{"compound": "TiNiCu", "space_group": "I4mm", "system": "neutral Cu vacancy, 27-atom cell", "method": "GGA-PBE", "density of states within about 0.4 eV of the Fermi level [states/eV per atom]": 0.564}
{"compound": "Ti2ZrSSe5", "space_group": "P3m1", "system": "Bi dopant on a Se site (site 3 of 5), 5% Bi-doped", "method": "PBE+D3(BJ)", "density of states within about 0.4 eV of the Fermi level [states/eV per atom]": 0.353}
{"compound": "Pt2HgSe3", "space_group": "P-3m1", "method": "LDA", "density of states within about 0.4 eV of the Fermi level [states/eV per atom]": 0.172}
{"compound": "Be24HfMn", "space_group": "C2/m", "method": "AM05", "density of states within about 0.4 eV of the Fermi level [states/eV per atom]": 0.214, "spin polarisation near the Fermi level [%]": -2.31, "largest spin moment on one atom [μB]": 2.330}
{"compound": "Ag3In", "space_group": "Cmmm", "system": "ε_biaxial = +0.5%, strain plane (110)", "method": "GGA-PBEsol", "density of states within about 0.4 eV of the Fermi level [states/eV per atom]": 0.292}
{"compound": "α-SnO", "space_group": "P4/nmm", "method": "r2SCAN+rVV10", "density of states within about 0.4 eV of the Fermi level [states/eV per atom]": 0.036}
{"compound": "MoP", "space_group": "P63/mmc", "method": "AM05", "density of states within about 0.4 eV of the Fermi level [states/eV per atom]": 0.413}
{"compound": "Ni3S4", "space_group": "I41/amd", "method": "GGA-PBEsol", "density of states within about 0.4 eV of the Fermi level [states/eV per atom]": 0.578}
{"compound": "Pd2Zn", "space_group": "Pnma", "method": "revPBE", "remark": "doubtful", "density of states within about 0.4 eV of the Fermi level [states/eV per atom]": 0.346}
{"compound": "MgCuAg", "space_group": "Imma", "method": "WC", "density of states within about 0.4 eV of the Fermi level [states/eV per atom]": 0.380}
{"compound": "Hf2Ta3C5", "space_group": "Immm", "system": "neutral Ta-on-Hf antisite, 30-atom cell", "method": "r2SCAN+SOC", "density of states within about 0.4 eV of the Fermi level [states/eV per atom]": 0.264}
{"compound": "Ta4NbN5", "space_group": "P-6m2", "system": "Mo dopant on a Nb site, sublattice concentration 1/4", "method": "GGA-PBE", "density of states within about 0.4 eV of the Fermi level [states/eV per atom]": 0.073}
{"compound": "ZrV2", "space_group": "I41/amd", "system": "Hf dopant on a Zr site, doped with 12.5% hafnium and biaxially strained by -1.2% in the (001) plane", "method": "LDA", "density of states within about 0.4 eV of the Fermi level [states/eV per atom]": 1.747}
{"compound": "Li5Al4", "space_group": "P-3m1", "method": "GGA-PBE", "density of states within about 0.4 eV of the Fermi level [states/eV per atom]": 0.164}
{"compound": "HfTi3N4", "space_group": "Cmmm", "system": "Zr dopant on a Ti site (site 2 of 2), biaxial ε∥ = +1% in (001) ({110} in cubic indices), 16.7% Zr", "method": "GGA-PBE", "density of states within about 0.4 eV of the Fermi level [states/eV per atom]": 0.403}
{"compound": "MnP-type NiSi", "space_group": "Pnma", "system": "ε_biaxial = -0.5%, strain plane (001)", "method": "WC", "density of states within about 0.4 eV of the Fermi level [states/eV per atom]": 0.273}
{"compound": "WVS2Se2", "space_group": "P3m1", "system": "neutral W vacancy, 24-atom cell", "method": "r2SCAN+rVV10", "density of states within about 0.4 eV of the Fermi level [states/eV per atom]": 0.402, "spin polarisation near the Fermi level [%]": -14.44, "net spin moment of the cell [μB]": 3.579, "largest spin moment on one atom [μB]": 0.866}
{"compound": "TiVSi4", "space_group": "P21/m", "method": "LDA", "density of states within about 0.4 eV of the Fermi level [states/eV per atom]": 0.481}
{"compound": "AgInTe2", "space_group": "R-3m", "method": "GGA-PBEsol", "density of states within about 0.4 eV of the Fermi level [states/eV per atom]": 0.472}
{"compound": "TaSi4C5", "space_group": "P3m1", "system": "neutral Si self-interstitial, 40 atoms per supercell", "method": "GFN1-xTB (tight binding)", "density of states within about 0.4 eV of the Fermi level [states/eV per atom]": 0.284}
{"compound": "Pt3S2Se4", "space_group": "C2/m", "system": "neutral S self-interstitial, 27 atoms per supercell", "method": "GGA-PBEsol", "density of states within about 0.4 eV of the Fermi level [states/eV per atom]": 0.276}
{"compound": "NbMoS2Se2", "space_group": "P-6m2", "system": "neutral antisite Se on the Mo sublattice, 24 atoms per supercell", "method": "r2SCAN+rVV10", "density of states within about 0.4 eV of the Fermi level [states/eV per atom]": 0.537}
{"compound": "SnSi4Ge5", "space_group": "Cm", "system": "neutral missing Ge atom (site 4 of 5), 30 atoms per supercell", "method": "GGA-PBEsol", "density of states within about 0.4 eV of the Fermi level [states/eV per atom]": 0.202}
{"compound": "KFe2As2", "space_group": "I4/mmm", "system": "Zn dopant on a Fe site, sublattice concentration 1/10", "method": "GGA-PBEsol", "density of states within about 0.4 eV of the Fermi level [states/eV per atom]": 0.677, "spin polarisation near the Fermi level [%]": -24.27, "net spin moment of the cell [μB]": 2.8, "largest spin moment on one atom [μB]": 1.662}
{"compound": "Pt3Ni5Si8", "space_group": "Cm", "method": "GGA-PBE", "density of states within about 0.4 eV of the Fermi level [states/eV per atom]": 0.314}
{"compound": "T2-V5B2Si", "method": "vdW-DF2", "density of states within about 0.4 eV of the Fermi level [states/eV per atom]": 0.494}
{"compound": "Sn3Ge5", "space_group": "R3m", "system": "neutral F at an interstitial site, 32 atoms per supercell", "method": "r²SCAN", "density of states within about 0.4 eV of the Fermi level [states/eV per atom]": 0.102}
{"compound": "Ti4CN3", "space_group": "R-3m", "method": "GGA-PBEsol", "density of states within about 0.4 eV of the Fermi level [states/eV per atom]": 0.371}
{"compound": "CdSnAs2", "space_group": "R-3m", "system": "Ga dopant on a Sn site, sublattice concentration 1/7", "method": "r²SCAN", "density of states within about 0.4 eV of the Fermi level [states/eV per atom]": 0.483}
{"compound": "PtTe", "space_group": "R-3m", "system": "neutral antisite Te on the Pt sublattice, 28 atoms per supercell", "method": "GGA-PBE", "density of states within about 0.4 eV of the Fermi level [states/eV per atom]": 0.504}
{"compound": "Ta5NbN6", "space_group": "P-6", "system": "neutral Ta vacancy (site 2 of 4), 36-atom cell", "method": "LAK", "density of states within about 0.4 eV of the Fermi level [states/eV per atom]": 0.181}
{"compound": "ZrNbCN", "space_group": "P4/mmm", "system": "+3.6% biaxial strain in the (001) plane, indexed on the ordered cell", "method": "optB88-vdW", "density of states within about 0.4 eV of the Fermi level [states/eV per atom]": 0.382}